DFT results

At the PBE level, rocksalt CdS (Fm-3m) (at a pressure of 3 GPa) shows an enthalpy relative to the wurtzite structure of 41.56 meV/atom.
At the LDA+SOC level, SiGe (P6_3/mmc) (at a pressure of 2 GPa) (remark: doubtful: it includes the strain energy of another functional's geometry) shows an enthalpy relative to the wurtzite structure of 213.0 meV/atom.
At the PET-MAD-S 1.6 (machine-learned potential) level, AlN (P-6m2) (at a pressure of 3 GPa) shows an enthalpy relative to the wurtzite structure of 722.1 meV/atom.